{"formula": "Hg2GeSe4", "sg": "I-4", "xc": "r2SCAN", "electron band mass [mₑ]": 0.11}
{"formula": "PtLi2H6", "sg": "Fm-3m", "xc": "r2SCAN", "electron band mass [mₑ]": 0.39}
{"formula": "Mn2MgAs2", "sg": "P-3m1", "xc": "r2SCAN", "electron band mass [mₑ]": 1.21}
{"formula": "Ge2Cl", "sg": "P-3m1", "xc": "r²SCAN+D4", "electron band mass [mₑ]": 0.12}
{"formula": "Ga2CaAs2", "sg": "P63/mmc", "xc": "r²SCAN+rVV10", "electron band mass [mₑ]": 0.25}
{"formula": "Na2GeTeO6", "sg": "R3", "xc": "r2SCAN", "electron band mass [mₑ]": 0.46}
{"formula": "ZnAc2O4", "sg": "Cmce", "xc": "r2SCAN", "electron band mass [mₑ]": 0.60}
{"formula": "ZnBi2O4", "sg": "I222", "xc": "r2SCAN", "electron band mass [mₑ]": 0.41}
{"formula": "HgCuSBr", "sg": "Pmma", "xc": "r²SCAN+D4", "electron band mass [mₑ]": 0.32}
{"formula": "AgYO2", "sg": "R-3m", "xc": "r2SCAN", "electron band mass [mₑ]": 0.65}
{"formula": "Ca2BiAlO6", "sg": "R-3", "xc": "r2SCAN", "electron band mass [mₑ]": 0.66}
{"formula": "BaNaSb", "sg": "P-62m", "xc": "r²SCAN+rVV10", "electron band mass [mₑ]": 0.37}
{"formula": "MgLa3O4N", "sg": "P4/mmm", "xc": "r2SCAN", "electron band mass [mₑ]": 0.43}
{"formula": "KCaI2Br", "sg": "Cmcm", "xc": "r²SCAN+rVV10", "electron band mass [mₑ]": 0.65}
{"formula": "K2AgIn3Se6", "sg": "C2/c", "xc": "r²SCAN+rVV10", "electron band mass [mₑ]": 0.22}
{"formula": "monoclinic WZnO4", "xc": "r2SCAN", "electron band mass [mₑ]": 1.54}
{"formula": "MoWSe4", "sg": "Pmma", "xc": "r2SCAN", "electron band mass [mₑ]": 0.73}
{"formula": "AcRbSiSe4", "sg": "P21/m", "xc": "r²SCAN+rVV10", "electron band mass [mₑ]": 0.79}
{"formula": "Ga3Cu2Se4Br3", "sg": "Pm", "xc": "r²SCAN+D4", "electron band mass [mₑ]": 0.24}
{"formula": "IrTeI", "sg": "C2/m", "xc": "r2SCAN", "electron band mass [mₑ]": 0.41}
{"formula": "BaCu2S2", "sg": "I4/mmm", "xc": "r²SCAN+rVV10", "electron band mass [mₑ]": 0.31}
{"formula": "TaSbO4", "sg": "C2/c", "xc": "r2SCAN", "electron band mass [mₑ]": 0.57}
{"formula": "tetragonal FeLaAsO", "xc": "r2SCAN", "electron band mass [mₑ]": 0.88}
{"formula": "GaGeSe", "sg": "P-3m1", "xc": "r²SCAN+rVV10", "electron band mass [mₑ]": 0.12}
{"formula": "CsSbCl6", "sg": "R-3", "xc": "r²SCAN+rVV10", "electron band mass [mₑ]": 2.10}
{"formula": "BiCaNa", "sg": "Pnma", "xc": "r2SCAN", "electron band mass [mₑ]": 0.17}
{"formula": "CdGeTeO6", "sg": "P312", "xc": "r2SCAN", "electron band mass [mₑ]": 0.30}
{"formula": "ScHgAsI2", "sg": "P3m1", "xc": "r²SCAN+rVV10", "electron band mass [mₑ]": 0.87}
{"formula": "GaCaBr3", "sg": "R3c", "xc": "r2SCAN", "electron band mass [mₑ]": 2.40}
{"formula": "Ga2Te2Se", "sg": "Cc", "xc": "r²SCAN+rVV10", "electron band mass [mₑ]": 0.37}
{"formula": "NaMgAs", "sg": "Pnma", "xc": "r2SCAN", "electron band mass [mₑ]": 0.16}
{"formula": "ZnMn2As2", "sg": "P2/m", "xc": "r2SCAN", "electron band mass [mₑ]": 0.56}